DFT results

When Ti4InAsN2 (space group P-6m2) is calculated with r²SCAN, the states at the Fermi level is 0.47 per eV per atom.
We ran r²SCAN on Ti2VPt (space group P4_2/mmc) and found that its quadrupole coupling size (V) is 0.959 MHz and its highest NQR line (V) is 0.205 MHz.
When Ba2SrRuO6 (space group Fm-3m) is calculated with r²SCAN, the plasma frequency is 1.27 eV, the rms Fermi velocity is 1.19 ×10⁵ m/s, the resistivity times mean free path is 39.3 ×10⁻¹⁶ Ω m² and the spin polarisation of current is 100 %.
When RbPuSe4 (space group P4/nbm) is calculated with r2SCAN+rVV10, the field gradient Vzz (Rb) is -3.35 ×10²¹ V/m², the field gradient's asymmetry (Rb) is 0.00, the quadrupole coupling size (Rb) is 10.8 MHz, the highest NQR line (Rb) is 5.41 MHz, the field gradient Vzz (Se) is 53.9 ×10²¹ V/m² and the field gradient's asymmetry (Se) is 0.14.